Calculated properties

Task: estimate the DD-PBE0 result for amorphous InGaZnO4 (remark: a learned potential made the glass).
Answer: high-frequency dielectric constant 3.62

Q: What does r²SCAN on r²SCAN+rVV10 geometries give for am-Al2O3 with a surface OH concentration of 7.2 per nm² (remark: one small patch, and a learned potential made the glass; the surface is metastable, as it has a lower form)?
A: The out-of-plane electronic dielectric constant at the center of a thin slab is 2.8.

Task: estimate the DD-PBE0 result for amorphous In-Hf-Zn oxide (In:Hf:Zn = 3:1:2) (remark: a learned potential made the glass; not checked against measurements).
Answer: high-frequency dielectric constant 3.99

Task: estimate the r²SCAN on r²SCAN+rVV10 geometries result for amorphous SiO2 with 4.1 Si-CH3 per nm² (remark: one small patch, and a learned potential made the glass).
Answer: out-of-plane electronic dielectric constant at the center of a thin slab 2.3

Task: estimate the r²SCAN on r²SCAN+rVV10 geometries result for the hydrogen-passivated Si0.5Ge0.5(100)-2×1 surface (one H on each dimer atom) (remark: one random arrangement of the alloy).
Answer: out-of-plane electronic dielectric constant at the center of a thin slab 12.3

Task: estimate the r²SCAN on r²SCAN+rVV10 geometries result for hydroxylated cubic bixbyite In2O3(111) (3.4 bridging OH/nm²).
Answer: out-of-plane electronic dielectric constant at the center of a thin slab 4.3

Task: estimate the DD-PBE0 result for amorphous indium aluminum zinc oxide with In:Al:Zn = 3:1:2 (remark: a learned potential made the glass; not checked against measurements).
Answer: high-frequency dielectric constant 3.65

Task: estimate the DD-PBE0 result for amorphous Ga_1Zn_1O_x (remark: a learned potential made the glass).
Answer: high-frequency dielectric constant 3.27

Task: estimate the DD-PBE0 result for amorphous Sn_1Zn_2O_x (remark: a learned potential made the glass; not checked against measurements).
Answer: high-frequency dielectric constant 3.72

Q: What does r²SCAN give for amorphous In_5Zn_1O_x (remark: a learned potential made the glass)?
A: The high-frequency dielectric constant is 4.53 and the density is 6.63 g/cm³.